crystal & case & method & remark & result \\
\hline
amorphous SiO2 with 4.1 OH per nm² & etch step (*O)2Si(OH)2 + HCOOH(g) → (*O)Si(OCHO)(OH)2 + *OH (HCOOH breaking the Si-O back bond; once the site has reacted with 1 H2O), at the Si that starts bonded to O at 1.61, O at 1.63, O at 1.63 and O at 1.63 Å, whose 1.63 Å bond breaks, 1.45 nm² cell & transition-state theory on HSE06-D3(BJ)//r2SCAN+rVV10 with a CCSD(T) cluster correction & r2SCAN+rVV10 missed its lab check on barriers; one patch of a glass that a learned potential made; one site of one small amorphous model; the surface is metastable, as it has a lower form & base-10 logarithm of the reaction rate in s⁻¹ per unoccupied site, starting from the gaseous reactant at 1 Torr and 250 °C -6.4; base-10 logarithm of the reaction rate in s⁻¹ per unoccupied site, starting from the gaseous reactant at 1 Torr and 600 °C -3.4; log10 of the elementary-step rate constant in s⁻¹ from the adsorbed state at T = 25 °C -13.1; log10 of the elementary-step rate constant in s⁻¹ from the adsorbed state at T = 250 °C -2.3; log10 of the elementary-step rate constant in s⁻¹ from the adsorbed state at T = 600 °C 3.5 \\
hydrogen-passivated Si(100)-2×1 surface with one hydrogen atom on each dimer atom & etch step H2O2(g) → H2O (near the surface, with no covalent bond to it) + O (on a further Si and its neighbour Si), with the surface's Si-Si parted (the first reaction of H2O2 near the Si-Si dimer bond of (*Si)2(*SiH)SiH; biaxially strained by +2%), cell area 1.23 nm² & transition-state theory on rev-vdW-DF2//r2SCAN+rVV10 & r2SCAN+rVV10 missed its lab check on barriers; another bond may react more easily & base-10 logarithm of the reaction rate in s⁻¹ per unoccupied site, starting from the gaseous reactant at 1 Torr and 25 °C -3.0; base-10 logarithm of the reaction rate in s⁻¹ per unoccupied site, starting from the gaseous reactant at 1 Torr and 250 °C -0.8; base-10 logarithm of the reaction rate in s⁻¹ per unoccupied site, starting from the gaseous reactant at 1 Torr and 600 °C 0.7; log10 of the elementary-step rate constant in s⁻¹ from the adsorbed state at T = 25 °C 2.2; log10 of the elementary-step rate constant in s⁻¹ from the adsorbed state at T = 250 °C 6.2; log10 of the elementary-step rate constant in s⁻¹ from the adsorbed state at T = 600 °C 8.4 \\